amorphous In-Zn oxide (In:Zn = 1:3), Zn atom (bonded to 4 O at 1.88 to 2.02 Å), defect-free, quenched sample 1
functional: r2SCAN meta-GGA
remark: such values missed their lab check; a learned potential made the glass
quadrupole coupling C_Q of ⁶⁷Zn: -15.2 MHz
field-gradient asymmetry η: 0.39

a-InGaZnO (In:Ga:Zn = 3:1:2), Zn atom (bonded to 4 O; 2.61 Å from the defect) at an O vacancy holding two H (charge +2; as one H on metal and a hydroxyl; the missing O was bonded to 2 In and 1 Ga; nearest metals Ga at 1.8 Å, In at 2.2 Å, In at 2.4 Å, Ga at 3.4 Å and Zn at 3.5 Å)
functional: r2SCAN meta-GGA
remark: such values missed their lab check; a learned potential made the glass
quadrupole coupling C_Q of ⁶⁷Zn: 20.4 MHz
field-gradient asymmetry η: 0.79

amorphous InGaZnO4 of low density (5.24 g/cm³), Zn atom (bonded to 4 O; 3.14 Å from the defect) at interstitial H (charge -1; as H on metal; nearest metals Zn at 1.6 Å, Zn at 1.7 Å, Ga at 3.0 Å, In at 3.1 Å and Zn at 3.1 Å)
functional: LAK on r²SCAN geometries
remark: such values missed their lab check; a learned potential made the glass; usually not the lowest form at this charge; includes a lasting rearrangement of the glass
quadrupole coupling C_Q of ⁶⁷Zn: -16.6 MHz

amorphous In-Ga-Zn oxide (In:Ga:Zn = 2:1:2), Zn atom (bonded to 4 O; 3.97 Å from the defect) at interstitial H (charge -1; as H on metal; nearest metals Zn at 1.6 Å, Zn at 1.7 Å, Ga at 2.8 Å, Zn at 3.3 Å and Ga at 3.3 Å)
functional: LAK on r²SCAN geometries
remark: such values missed their lab check; a learned potential made the glass; usually not the lowest form at this charge
quadrupole coupling C_Q of ⁶⁷Zn: -19.9 MHz